Simulation summary

Calculations on CsZn4P2As (P4/mmm) (on the lattice of CsCd4P2As) with HSE06 hybrid DFT (remark: without LO-TO splitting) yield a highest phonon wavenumber at q = 0 (without LO–TO splitting) of 250 cm-1.
Calculations on Mg5S3SeTe (Imm2, No. 44) with GGA-PBEsol (remark: without LO-TO splitting) yield a highest phonon wavenumber at q = 0 (without LO–TO splitting) of 371 cm-1.
Calculations on NbZn2 (I4/mmm, No. 139) with rev-vdW-DF2 (remark: without LO-TO splitting) yield a highest phonon wavenumber at q = 0 (without LO–TO splitting) of 211 cm-1.
With MACE-MPA-0+D3(BJ) (machine-learned potential), we obtain for SSb2SeTe (P2_1/m, No. 11) (+1% equibiaxial strain in (010)) (remark: without LO-TO splitting) a highest phonon wavenumber at q = 0 (without LO–TO splitting) of 234 cm-1.
Calculations on F3K2Rb (Immm, No. 71) with DFT-LDA (remark: without LO-TO splitting) yield a highest phonon wavenumber at q = 0 (without LO–TO splitting) of 338 cm-1.
Calculations on Li2CdGeBr6 (R3) with r2SCAN meta-GGA (remark: without LO-TO splitting) yield a highest phonon wavenumber at q = 0 (without LO–TO splitting) of 240 cm-1.
With GGA-PBEsol, we obtain for CdMg3O4 (P-6m2, No. 187) (remark: without LO-TO splitting) a highest phonon wavenumber at q = 0 (without LO–TO splitting) of 581 cm-1.
Calculations on As2Se3 (P-3m1, No. 164) with rev-vdW-DF2 (remark: without LO-TO splitting) yield a highest phonon wavenumber at q = 0 (without LO–TO splitting) of 246 cm-1.
With r2SCAN meta-GGA, we obtain for Ni3As2O8 (P-1) (remark: without LO-TO splitting) a highest phonon wavenumber at q = 0 (without LO–TO splitting) of 866 cm-1.
Calculations on Ga2S2Te (I4_1md, No. 109) (+1.5% equibiaxial strain in (110)) with GGA-PBEsol (remark: without LO-TO splitting) yield a highest phonon wavenumber at q = 0 (without LO–TO splitting) of 370 cm-1.
Calculations on Cd4HgSSe4 (R3m, No. 160) ((0001)-plane biaxial strain: +1.6%, cell clamped out of plane) with Stillinger-Weber (force field) (remark: without LO-TO splitting) yield a highest phonon wavenumber at q = 0 (without LO–TO splitting) of 348 cm-1.
Calculations on As2Fe (Pnnm, No. 58) with HSE06 hybrid DFT (remark: without LO-TO splitting) yield a highest phonon wavenumber at q = 0 (without LO–TO splitting) of 367 cm-1.
With GGA-PBEsol, we obtain for Au2GaSc (Fm-3m, No. 225) (remark: without LO-TO splitting) a highest phonon wavenumber at q = 0 (without LO–TO splitting) of 202 cm-1.
Calculations on Ga3InP3Sb (R3m, No. 160) (+0.5% equibiaxial strain in (0001)) with r2SCAN meta-GGA (remark: without LO-TO splitting) yield a highest phonon wavenumber at q = 0 (without LO–TO splitting) of 364 cm-1.
Calculations on Cl2LiRb (P4/nmm, No. 129) with GGA-PBEsol (remark: without LO-TO splitting) yield a highest phonon wavenumber at q = 0 (without LO–TO splitting) of 395 cm-1.
Calculations on LiZn2GaSe4 (I-42m) with vdW-DF2 (remark: without LO-TO splitting) yield a highest phonon wavenumber at q = 0 (without LO–TO splitting) of 330 cm-1.